{"formula": "spinel Ni₃S₄", "case": "under uniaxial strain of +1.5% in the [111] direction", "xc": "DFT-PBEsol", "electronic DOS in a window of about ±0.4 eV centered on the Fermi energy [states/eV per atom]": 0.611, "strain energy Es [meV per atom]": 1.361, "uniaxial stress (tension positive) [GPa]": 1.923}
{"formula": "Mg-Co compound Mg₂Co", "sg": "No. 180", "xc": "WC", "electronic DOS in a window of about ±0.4 eV centered on the Fermi energy [states/eV per atom]": 0.640, "spin polarization near the Fermi level [%]": -33.60, "largest atomic spin magnetic moment [μ_B]": 1.167}
{"formula": "C₂Ge₅Pb", "sg": "No. 156", "xc": "DFT-r2SCAN", "electronic DOS in a window of about ±0.4 eV centered on the Fermi energy [states/eV per atom]": 0.172}
{"formula": "HfNb₂C₃ (hafnium niobium carbide)", "sg": "No. 12", "case": "ordered, space group C2/m, 44% unlike pairs", "xc": "DFT-r2SCAN", "electronic DOS in a window of about ±0.4 eV centered on the Fermi energy [states/eV per atom]": 0.305}
{"formula": "Ga₂GeSb₂Te₇", "sg": "No. 164", "xc": "MS2", "remark": "doubtful", "electronic DOS in a window of about ±0.4 eV centered on the Fermi energy [states/eV per atom]": 0.277}
{"formula": "VNbO4", "sg": "Cmmm", "case": "spins alternating (001) planes", "xc": "DFT-r2SCAN", "remark": "doubtful", "electronic DOS in a window of about ±0.4 eV centered on the Fermi energy [states/eV per atom]": 0.441}
{"formula": "Re₂S₅Se₃W₂", "sg": "No. 156", "xc": "PBE+D3(BJ)", "electronic DOS in a window of about ±0.4 eV centered on the Fermi energy [states/eV per atom]": 0.377}
{"formula": "TiSn3S4Te4", "sg": "R3m", "case": "-0.8% biaxial strain in the (0001) plane", "xc": "DFT-PBEsol", "electronic DOS in a window of about ±0.4 eV centered on the Fermi energy [states/eV per atom]": 0.395, "strain energy Es [meV per atom]": 0.719, "half-trace of the in-plane stress tensor (compression negative) [GPa]": -0.362}